{"compound": "MgSnPAs (010) surface", "space_group": "Cc", "system": "8.5 Å thick film", "method": "r²SCAN", "surface energy per unit area [J/m2]": 0.71}
{"compound": "IrCo5Al6 (010) surface", "space_group": "Cmmm", "system": "6.1 Å thick film", "method": "PET-OMat-S (machine-learned potential)", "surface energy per unit area [J/m2]": 2.13}
{"compound": "BaGaGeH (11-20) surface", "space_group": "P3m1", "system": "6.5 Å thick film", "method": "r2SCAN+D3(BJ)", "surface energy per unit area [J/m2]": 0.88}
{"compound": "BaSr2Ca3 (110) surface", "space_group": "P4/mmm", "system": "6.5 Å thick film", "method": "r²SCAN", "remark": "doubtful: the cells may differ in a second way, such as a distortion that only some of them made, so their differences needn't come from the stated change", "surface energy per unit area [J/m2]": 0.38}
{"compound": "In4AlSb5 (100) surface", "space_group": "I-4m2", "system": "6.9 Å thick film", "method": "GGA-PBEsol", "surface energy per unit area [J/m2]": 0.49}
{"compound": "Sc4AsSe4 (110) surface", "space_group": "I4/m", "system": "6.0 Å thick film", "method": "r²SCAN", "surface energy per unit area [J/m2]": 0.98}
{"compound": "MgSc2Zn (110) surface", "space_group": "P4mm", "system": "6.6 Å thick film", "method": "HSEsol", "remark": "doubtful: it includes the strain energy of another functional's geometry", "surface energy per unit area [J/m2]": 1.15}
{"compound": "Ce2Ru2Al (110) surface", "space_group": "Cmce", "system": "10.1 Å thick film", "method": "r²SCAN", "remark": "doubtful: the cells may differ in a second way, such as a distortion that only some of them made, so their differences needn't come from the stated change", "surface energy per unit area [J/m2]": 1.17}
{"compound": "HgZnTe2 (110) surface", "space_group": "I-42d", "system": "6.7 Å thick film", "method": "MS-B86bl", "remark": "doubtful: it includes the strain energy of another functional's geometry", "surface energy per unit area [J/m2]": 0.15}
{"compound": "W3Mo2Ni (010) surface", "space_group": "Amm2", "system": "9.7 Å thick film", "method": "r²SCAN", "surface energy per unit area [J/m2]": 3.29}
{"compound": "Ni2SnSb (11-20) surface", "space_group": "P-6m2", "system": "9.8 Å thick film", "method": "OFR2", "remark": "doubtful: it includes the strain energy of another functional's geometry", "surface energy per unit area [J/m2]": 1.30}
{"compound": "ScCr6Ge6 (10-11) surface", "space_group": "P6/mmm", "system": "11.5 Å thick film", "method": "DFT-LDA", "remark": "doubtful: it includes the strain energy of another functional's geometry", "surface energy per unit area [J/m2]": 2.05}
{"compound": "CsClF6 (11-20) surface", "space_group": "R-3", "system": "7.9 Å thick film", "method": "r²SCAN", "surface energy per unit area [J/m2]": 0.08}
{"compound": "Sc2ZrN2", "space_group": "R-3m", "system": "(11-20) surface, 11.2 Å film", "method": "HSEsol", "remark": "doubtful: it includes the strain energy of another functional's geometry", "surface energy per unit area [J/m2]": 2.29}
{"compound": "Ti2Ga3", "space_group": "P4/m", "system": "(110) surface, 13.2 Å film", "method": "HSE", "remark": "doubtful: it includes the strain energy of another functional's geometry", "surface energy per unit area [J/m2]": 2.19}
{"compound": "LaRu2Si2N (100) surface", "space_group": "I4/mmm", "system": "8.1 Å thick film", "method": "r²SCAN", "surface energy per unit area [J/m2]": 2.04}